compound, space group, theory, result
hexagonal BaPdHg, P63/mmc, DFT (PBEsol), resistivity of a square wire of width 8 nm at 300 K 33.5 μΩ cm
hexagonal HfZr, P-6m2, DFT (PBEsol), resistivity of a square wire of width 8 nm at 300 K 46.1 μΩ cm
tetragonal AcAlSi, I41md, DFT (PBEsol), resistivity of a square wire of width 8 nm at 300 K 105.8 μΩ cm
RhPdH4, P4/mmm, DFT (PBEsol), resistivity of a square wire of width 8 nm at 300 K 35.1 μΩ cm
tetragonal MgNiGe, P4/nmm, DFT (PBEsol), resistivity of a square wire of width 8 nm at 300 K 24.3 μΩ cm
cubic Li2ZnAl, F-43m, DFT (PBEsol), resistivity of a square wire of width 8 nm at 300 K 17.5 μΩ cm; phonon-limited resistivity–density product at 300 K 17.9 μΩ cm g/cm³
cubic LuRh3, Pm-3m, DFT (PBEsol), resistivity of a square wire of width 8 nm at 300 K 25.5 μΩ cm
rhombohedral Ti4C, R-3m, DFT (PBEsol), resistivity of a square wire of width 8 nm at 300 K 49.6 μΩ cm
B20 rhenium monosilicide, -, DFT (PBEsol), resistivity of a square wire of width 8 nm at 300 K 77.0 μΩ cm
LaRuGeH, P4/nmm, DFT (PBEsol), resistivity of a square wire of width 8 nm at 300 K 74.6 μΩ cm
tetragonal Y2RuIn, P4/mmm, DFT (PBEsol), resistivity of a square wire of width 8 nm at 300 K 23.3 μΩ cm
rock salt zirconium monoarsenide, -, DFT (PBEsol), resistivity of a square wire of width 8 nm at 300 K 41.7 μΩ cm
cubic Ca2IrH6, Fm-3m, DFT (PBEsol), resistivity of a square wire of width 8 nm at 300 K 48.1 μΩ cm
TaRe2Al, Fm-3m, DFT (PBEsol), resistivity of a square wire of width 8 nm at 300 K 19.7 μΩ cm
trigonal dicalcium nitride (Ca2N), P-3m1, DFT (PBEsol), resistivity of a square wire of width 8 nm at 300 K 26.7 μΩ cm
tetragonal Pd5InGe, P4/mmm, DFT (PBEsol), resistivity of a square wire of width 8 nm at 300 K 20.0 μΩ cm
cubic thorium monotelluride (ThTe), Pm-3m, DFT (PBEsol), resistivity of a square wire of width 8 nm at 300 K 15.7 μΩ cm
trigonal CaY2PPo2, P-3m1, DFT (PBEsol), resistivity of a square wire of width 8 nm at 300 K 50.6 μΩ cm
rhombohedral V2ZnC, R-3m, DFT (PBEsol), resistivity of a square wire of width 8 nm at 300 K 48.9 μΩ cm
BaZn2Ge2, I4/mmm, DFT (PBEsol), resistivity of a square wire of width 8 nm at 300 K 70.5 μΩ cm
fluorite-type PtAl2, Fm-3m, DFT (PBEsol), resistivity of a square wire of width 8 nm at 300 K 16.9 μΩ cm
orthorhombic Li2Pt2B, Pbam, DFT (PBEsol), resistivity of a square wire of width 8 nm at 300 K 39.5 μΩ cm
Y2CuSi3, Imm2, DFT (PBEsol), resistivity of a square wire of width 8 nm at 300 K 39.0 μΩ cm
cubic ScNi2Zn, Fm-3m, DFT (PBEsol), resistivity of a square wire of width 8 nm at 300 K 19.4 μΩ cm